Calculated properties

formula; symmetry; case; functional; remark; formation enthalpy [eV atom⁻¹]; experiment
TiCu4Al; Cmmm; -; DFT (LDA); doubtful: it includes the strain energy of another functional's geometry; -0.22; -
TlBr; P63/mmc; -; r2SCAN+rVV10+SOC; -; -0.98; TlBr (Pm-3m): formation enthalpy = -41.4 kcal/mol (single crystal, 298 K)
ZrTeHI; R3m; -; PET-OMat-S (machine-learned potential); doubtful: it includes the strain energy of another functional's geometry; -0.88; -
SnGeSeTe; R3m; -; AM05; doubtful: it includes the strain energy of another functional's geometry; -0.27; -
ordered Hf0.5Zr0.5TiAs; Cmcm; -; DFT-HSE06; -; -1.08; -
ordered Sn0.625Ge0.375O; Pmm2; atomically thin sheet, thickness 1 layer; r2SCAN+rVV10; -; -1.28; -
Y3ScRh4Te4; P-43m; -; mBEEF; -; -1.26; -
Pb3SSeTe; C2/m; -; r2SCAN+rVV10; -; -0.61; -
MgCd2Se3; Imm2; -; PET-OMat-S (machine-learned potential); -; -0.83; -
ordered Sn0.75Si0.75Ge0.5C; Cm; -; DFT-PBEsol; -; 0.52; -
Na2LaYTe4; P2/m; -; DFT-PBEsol; -; -1.33; -
SrCa2Al; P4/mmm; -; DFT-PBEsol; -; -0.08; -
TaSn2S4Se2; Cm; -; MS-PBEl; doubtful: it includes the strain energy of another functional's geometry; -0.44; -
Sc3Au2Ga4; C2/m; -; DFT-HSE06; doubtful: it includes the strain energy of another functional's geometry; -0.75; -
FeBi2; I4/mcm; -; PET-OMat-S (machine-learned potential); -; 0.31; -
barium stannate; R-3; -; DFT-r2SCAN; -; -2.35; -
Ru2NiAl3; P4/mmm; -; DFT-HSE06; doubtful: it includes the strain energy of another functional's geometry; -0.85; -
Ta3C2; R-3c; -; DFT-r2SCAN; -; -0.68; -
ordered In0.75Ga0.25Se0.75S0.25; Pm; -; SevenNet-l3i5+D3(BJ) (machine-learned potential); -; -0.53; -
ordered Sb2SSe0.5Te1.5; Cm; -; vdW-DF-C09; doubtful: it includes the strain energy of another functional's geometry; -0.21; -
CsAuTe2Se; C2/c; -; DFT-r2SCAN; -; -0.54; -
MoRu2Ni2; I4mm; -; DFT-PBEsol; -; 0.13; -
Ca2LuSbO6; R-3; -; DFT-r2SCAN; -; -2.93; -
La5TlSe3S; Cm; -; BLYP; doubtful: it includes the strain energy of another functional's geometry; -1.71; -